Within r2SCAN with a full core hole, an O atom (neighbours In at 2.03 Å (which has 4 O), In at 2.05 Å (4 O), In at 2.17 Å (6 O); 2.59 Å from the defect) at an O vacancy (charge +2; the missing O was bonded to 4 In; nearest metals In at 2.4 Å, In at 2.5 Å, In at 2.5 Å, In at 2.7 Å and Zn at 3.5 Å) in amorphous ternary oxide containing indium and zinc in a mole ratio of 2 to 1 (remark: such values missed their lab check; a learned potential made the glass) is found to have an O K-edge absorption onset shift relative to the same atom without the defect of -0.29 eV and a change in oxygen K-edge X-ray absorption centroid energy from that of the same atom without the defect of -0.11 eV.
The (Al_{Ga}–F_{i}) defect complex in ZnGaInO4 (P2/m, No. 10) (ordered cations, spin moment of 1 μB in the 0 charge state and 0 μB in the -1 charge state) was studied in HSE06 (remark: the carrier changes its orbital on the way; such barriers missed their lab check, and real ones can be far lower), where its height of the crossing point above the initial-state minimum in the configuration coordinate diagram, electron capture at q = 0 equals 0.04 eV, its activation barrier for capture of an electron at charge 0, Marcus model equals 0.13 eV and its Marcus barrier for hole capture in charge state -1 equals 0.01 eV.
gaseous WOCl4(thf) (name: tetrachlorooxo(tetrahydrofuran)tungsten) was studied in ωB97M-V without VV10//ωB97X-D3(BJ), where its μ equals 5.68 D.
Within r2SCAN+rVV10, the band of the umbrella of CH3 bonded to O (one mode per cell) at the reacting site before the step OMe* → O* + CH3* (earlier: OMe is adsorbed alone) on bare Mo(110) (1.1 nm² cell) (remark: not checked against measurements) is found to have an infrared intensity per cell for polarization perpendicular to the surface of 3.9 km/mol.
Within rev-vdW-DF2//r2SCAN+rVV10, the etch step (*Si)3Si(CH3) + HF(g) + HF(g) → (*Si)3SiF + CH4(g) + HF(g) (HF replacing CH3, with a second HF as the proton's relay) on Si(111), with one CH3 on each top Si atom (1.15 nm² cell) (remark: not checked against measurements) is found to have a ΔE_ads of the co-adsorbed reactant pair (negative if favorable) of -0.47 eV, an E_rxn (non-interacting products minus non-interacting reactants) of -1.35 eV, a ΔE (separated reactants → adsorbed products) of -1.78 eV and a product desorption energy (total for both gas molecules) of 0.42 eV.
Within r2SCAN, the (Al_{Zr}–W_{Hf}) defect complex in ZrHfO4 (Pc, No. 7) (chemically ordered alloy, most stable configuration at every charge state) (remark: the supercell may bias an open shell's anisotropy; not checked against measurements) is found to have a dE_f/dε_∥ ((001) biaxial strain, tension positive, charge state -1, EF = E_VBM) of 95 meV/% and a slope of defect formation energy vs. tensile strain, uniaxial stress along [100], charge -1, Fermi level at the valence band edge of 20 meV/%.
The band of the symmetric C-H stretch of CH3 bonded to N (the lower in wavenumber of 2 such; 2 modes per cell) at the reacting site after the step Ge-H* + Hf(NEtMe)4 → Ge-Hf(NEtMe)3* + HNEtMe on Ge(100)-(2×1), with one H on each dimer atom (1.3 nm² cell) was studied in r2SCAN+rVV10 (remark: not checked against measurements; the product may have lower forms), where its infrared intensity per cell for polarization perpendicular to the surface equals 7.8 km/mol.
Within TASK on r2SCAN geometries, MgZnO2 (Pmc21) with 12.5% of the Mg sites occupied by Al (2.6×10²¹ cm⁻³) (ordered alloy, periodically repeated neutral dopants, lattice constants fixed at the undoped r2SCAN values, no SOC) (remark: the same calculation in HSE06 missed its lab check) is found to have a Fermi level position with respect to the valence band edge (EF − Ev) of 5.071 eV, an upward shift of the absorption onset energy of 1.319 eV, an optical effective mass of the conduction electrons of 0.596 m_e and a Drude plasma frequency of 2.48 eV.
A W_{Sn} center in rutile SnO2 (charge +1, spin 1/2, about D2h symmetry, nucleus: Sn with 6 O at 2.06 to 2.11 Å, 3.73 Å from the atom with the most spin, mean of 4 alike) was studied in DD-PBE0 on HSE06 geometries (remark: sensitive to the k-mesh), where its site spin magnetisation (Voronoi-cell integration) equals 0.005 electrons.
Within BEEF-vdW on rev-vdW-DF2 geometries, an ordered monolayer of the alkyne C6H10 (R-C≡CH → RCC* + ½ H2, R = butyl) on Ta(110) (clean surface) (areal density 4.35 nm⁻², 1-molecule supercell) (remark: not checked against measurements) is found to have a ΔE_rxn per molecule (vs uncoated surface + gas, negative if favourable) of -3.80 eV and a work function of the unfunctionalized surface of 5.01 eV.
Within optB88-vdW//rev-vdW-DF2, SiCl4 on Si-terminated tetragonal MoSi2(112) with 14.5 preadsorbed F atoms per nm² (A = 1.24 nm²) (remark: the same calculation in rev-vdW-DF2 missed its lab check on clean surfaces; the surface itself rearranges; the layer has a lower arrangement that the search missed; may include a further rebuilding of the surface) is found to have an adsorption energy (negative values indicate binding) of -0.53 eV and a change in adsorption energy relative to the clean surface (positive = weaker binding) of -0.02 eV.
a freestanding ZrO2 membrane with (010) faces and 6 cation layers, derived from the polar oIII polymorph (Pca2_1) (Al-doped in the second cation plane, 2 Zr replaced and 1 O removed per 2×1 cell of 54 Å², no adsorbates, polar axis c) was studied in r2SCAN+rVV10 (remark: not checked against measurements; the k-mesh can miss a band edge), where its ionization energy of the surface near the dopants equals 7.56 eV, its ionization energy (IE) on the side opposite the dopants equals 8.00 eV, its dopant-side electron affinity equals 3.57 eV, its EA (far face) equals 4.01 eV and its calculated energy band gap (counting any surface states) equals 3.99 eV.